DFT results

When the junction between Ge1−xSnx (x = 0.125) and Si0.0625Ge0.84375Sn0.09375, (001) orientation, at the in-plane lattice constant of Ge0.875Sn0.125 is calculated with HSE06 + SOC, the conduction band lineup (Si0.0625Ge0.84375Sn0.09375 measured from Ge0.875Sn0.125) is 0.110 eV, the valence band lineup (Ge0.875Sn0.125 measured from Si0.0625Ge0.84375Sn0.09375) is 0.0344 eV, the calculated band gap E_g of Ge0.875Sn0.125 is 0.268 eV and the calculated band gap E_g of Si0.0625Ge0.84375Sn0.09375 is 0.413 eV. When a CdBr2/PdSe2 van der Waals heterostructure is calculated with r2SCAN+rVV10 with HSE06 band edges (remark: this method failed a lab check: barrier for holes), the valence band lineup (PdSe2 measured from CdBr2) is 1.96 eV. When P63/mcm Sc5Ge3(0001) on R-3m Bi2Te3(0001) is calculated with r2SCAN+rVV10, the minimum distance across the interface d_min is 2.84 Å and the interface dipole is -1.77 eV. When the (10-17) face of chromium titanium nitride CrTiN2 (R-3m) is calculated with r2SCAN, the electron work function is 3.54 eV.